Calculated properties

rev-vdW-DF2 gives SiCl4/Si-terminated Mo3Si(110) with an N precoverage of 11.8 nm⁻² (1.35 nm² cell) (remark: the surface itself rearranges; the layer rearranges into a lower form than its reference; may include a further rebuilding of the surface) a longest Cl-Si bond length within the adsorbate of 2.05 Å.